Calculated properties

- Te1 Zn1, substitutional O on the Te site: r2SCAN+rVV10 with HSE06 band edges unpaired electrons (charge 0) 0.00, unpaired electrons (charge -1) 1, unpaired electrons (charge -2) 0.00
- GaAlP2 (space group R3m), Al on Ga's site, in the growth that favours it most: r2SCAN with HSE06 band edges formation energy with Fermi level at valence band top (charge 0) 0.00 eV
- TiNb3S6 (space group P6322), (10-10) surface, ending in half a plane of Nb2S4 over TiNb2S4: r2SCAN meta-GGA tensile surface stress averaged over directions 1.3 N/m
- C1 Ga1 Nb2 (space group R3m): r2SCAN meta-GGA formation energy -0.60 eV/atom
- Y6TeO12 (space group R-3), Mg on Y's site: r2SCAN with HSE06 band edges transition level above valence band (0/-1) 1.41 eV, transition level below conduction band (0/-1) 3.34 eV
- As1 Y1 Zr1 (space group I4/mmm), (101)-oriented surface, terminated by a half-occupied layer of Y, with As beneath: r2SCAN meta-GGA work function 3.48 eV
- Co7 Nb2 (space group Fmmm), (010)-oriented surface, Nb2Co-terminated, with 2 Co beneath and, on the other side, terminated by 2 Co, with 2 Co and 2 Co beneath: r2SCAN meta-GGA mean surface energy 2.64 J/m², mean tensile surface stress averaged over directions 0.8 N/m
- β-Ga2O3 (space group C2/m), substitutional Li on the Ga site paired with substitutional In on the Ga site: HSE06 hybrid DFT (remark: the host may rearrange around In_Ga–Li_Ga(+2)) binding energy (positive if they attract) (In_Ga(0) + Li_Ga(+1) + h⁺ → In_Ga–Li_Ga(+2)) 0.31 eV